Computed values

Formula  Space group  Method  Largest lasting moment of a d shell in the paramagnet [μB]  Largest instantaneous moment of a d shell [μB]  Mass enhancement of the quasiparticles
orthorhombic TaMn₂Cr₃  No. 38  PBEsol+DMFT  0.351  2.016  1.347